MACE-MPA-0 (machine-learned potential) predicts that ordered GaP0.2Sb0.8 [No. 44] has a volume of 27.7 Å^3/atom.
DFT-PBE gives La2TiMnS6 [Fm-3m] a density of states within about 0.2 eV of the Fermi energy of 0.433 states/eV per atom and a maximum spin magnetic moment on a single atom of 2.604 μB.
DFT-PBE gives Hf4ZrCN4 [No. 160] (-1.2% uniaxial strain along [1-100]) a density of states within about 0.2 eV of the Fermi energy of 0.310 states/eV per atom, a strain energy per atom of 2.043 meV per atom and a longitudinal stress in uniaxial tension (+) or compression (−) of -4.467 GPa.
DFT-PBE predicts that thiospinel CuTi2S4 [No. 227] (+2% biaxial strain in the (001) plane) has a strain energy per atom of 5.449 meV per atom and a ⟨σ∥⟩ (tension positive) of 2.435 GPa.